Crystal & Symmetry & System & Functional & Surface energy [J/m²] \\
\hline
As2Ba2Mn3O2 (1 1 2) & I4/mmm & terminated by a half layer of Mn over Ba & r2SCAN & 1.04 \\
C3Nb2Ta (1 0 -1) & C2/m & terminated by C3Nb2Ta over C3Nb2Ta & r2SCAN & 1.61 \\
O5Sc2Sr3Te (1 0 2) & P4/mmm & terminated by a half layer of Sr over O & r2SCAN & 0.84 \\
N2ScY (1 1 0) & P4/mmm & terminated by N2ScY over N2ScY & r2SCAN & 1.04 \\
Ba3In(BO3)3 & R-3 & (10-11) surface, ending in half a plane of InO2 over 2 O & r2SCAN & 1.10 \\
Cl8Mn3Na2 (0001) & R-3m & terminated by Na over 4 Cl & r2SCAN+U & 0.23 \\
O9RhSr3Ti2 (10-10) & P-3m1 & terminated by a half layer of O over SrTiO, 2 O and SrRhO & r2SCAN & 1.22 \\
F6PdSc (0 1 0) & P-1 & terminated by F over 2 F & r2SCAN & 0.51 \\
BH6Li2N (01-12) & R-3 & terminated by H (out of HN) over a half layer of H, H, N (out of HN) and LiH4 & r2SCAN & 0.15 \\
MnIr2Te6 & C2/m & (001) surface, ending in half a plane of Mn over Te & r2SCAN & 0.24 \\
S3SiSn (1 1 0) & P21/c & terminated by S (out of 3 S) over S, S (out of SnS), Si, Si, S, Sn (out of SnS), 2 S (out of 3 S) and Sn & r2SCAN+rVV10 & 0.29 \\
C8H12MnN10O2 (0 1 0) & Cc & terminated by H over H, 2 H, C2N (out of C2ON3), N, H, C, CN, H, ON2 (out of C2ON3) and H & r2SCAN+rVV10 & 0.38 \\